Computed values

Crystal	Space group	measured	Functional	ΔEf [eV/atom]
GdErO2Br2	P4mm	-	r²SCAN+rVV10	-3.26
monoclinic LaAu₁₁Sn	C2/m	-	r2SCAN	-0.23
tetragonal Fr₂PbI₂Cl₂	I4/mmm	-	r²SCAN+rVV10	-1.65
CaBi2O4	R3m	-	r2SCAN	-1.73
orthorhombic LiTaO₃	Pnma	LiTaO3 (hexagonal, R3c): formation enthalpy = -1419.2 kJ/mol (298 K)	r2SCAN	-2.92
tetragonal Cs₃Eu₂Cl₇	I4/mmm	-	r²SCAN+rVV10	-2.57
orthorhombic Cu₁₁Ga₃	Amm2	-	r2SCAN	-0.09
trigonal RaMn₂F₆	P-31m	-	r²SCAN+U	-3.32
γ-Ga	Cmcm	-	r2SCAN	0.08
monoclinic K₃Pr₂YS₆	C2/m	-	r²SCAN+rVV10	-2.15
tetragonal BaAgCu₂F₈	I-4	-	r2SCAN	-2.23
orthorhombic Ca₆InAl₂	Immm	-	r2SCAN	-0.26